{"formula": "Au2AgPd6", "sg": "C2/m", "case": "Mössbauer hyperfine parameters of 197Au", "xc": "r2SCAN", "quadrupole splitting (Au) [mm/s]": -0.23, "field gradient Vzz (Au) [×10²¹ V/m²]": -2.08, "field gradient's asymmetry (Au)": 0.52}
{"formula": "AuRhY3", "sg": "P2_1/c", "case": "Mössbauer hyperfine parameters of 197Au", "xc": "r2SCAN", "quadrupole splitting (Au) [mm/s]": 2.28, "field gradient Vzz (Au) [×10²¹ V/m²]": 20.4, "field gradient's asymmetry (Au)": 0.56}
{"formula": "FeSc(AsO4)2", "sg": "I-4m2", "xc": "r2SCAN + SOC", "orbital moments (spins along [110], Fe) [μB]": 0.016, "orbital moments (spins along c, Fe) [μB]": 0.016}
{"formula": "AgBa2P3", "sg": "Fmmm", "xc": "r2SCAN+rVV10", "net moment [μB/atom]": 0.00}
{"formula": "NpSrLi2Cl8", "sg": "P2/m", "xc": "r2SCAN+rVV10 shifted to the HSE06 gap", "onset of direct absorption at 10 per μm [eV]": 5.44}
{"formula": "monolayer germanium selenide/1T-TaS2", "xc": "r2SCAN+rVV10", "change of vacuum level on adding the sheet [eV]": -0.376}
{"formula": "SnIn15Mg4", "sg": "P4/mmm", "xc": "r2SCAN", "energy above hull [meV/atom]": 43}
{"formula": "IrLa3Ca", "sg": "P-1", "case": "Mössbauer hyperfine parameters of 193Ir", "xc": "r2SCAN", "quadrupole splitting (Ir) [mm/s]": -4.45, "field gradient Vzz (Ir) [×10²¹ V/m²]": -28.8, "field gradient's asymmetry (Ir)": 0.11}
{"formula": "Rb2CdSe2O6", "sg": "R-3m", "case": "promethium atom occupying a cadmium lattice site, at the defect's most favorable μ limit", "xc": "r2SCAN with HSE06 band edges", "formation energy with Fermi level in mid gap [eV]": 0.72}
{"formula": "Ra2EuBiO6", "sg": "C2/m", "xc": "r2SCAN", "cohesive energy [eV/atom]": 4.86, "density [g/cm³]": 8.98, "formation energy with spin-orbit coupling [eV/atom]": -2.380}
{"formula": "EuMg2OsH8", "sg": "P-3m1", "xc": "r2SCAN + SOC", "orbital moments (spins along c, Eu) [μB]": -0.013, "orbital moments (spins along a, Eu) [μB]": -0.025}
{"formula": "Ba2LaAu", "sg": "P4mm", "xc": "r2SCAN", "quadrupole coupling size (Au) [MHz]": 101, "highest NQR line (Au) [MHz]": 50.5}
{"formula": "OsMnNa2O6", "sg": "I4/m", "xc": "r2SCAN+U", "quadrupole coupling size (Mn) [MHz]": 13.5, "highest NQR line (Mn) [MHz]": 4.06, "field gradient Vzz (Os) [×10²¹ V/m²]": -6.45, "field gradient's asymmetry (Os)": 0.00, "quadrupole coupling size (Os) [MHz]": 134, "highest NQR line (Os) [MHz]": 67.0}
{"formula": "O-form phosphorus pentoxide", "case": "calculated at 300 K", "xc": "r2SCAN", "frequency below which heat is carried (50%) [cm-1]": 98, "frequency below which heat is carried (90%) [cm-1]": 410}
{"formula": "Sb8Te9", "sg": "R-3m", "xc": "r2SCAN+rVV10", "energy above hull [meV/atom]": 3}
{"formula": "InCs9O4", "sg": "I4/mcm", "xc": "r2SCAN+rVV10", "volume [Å³/atom]": 56.0}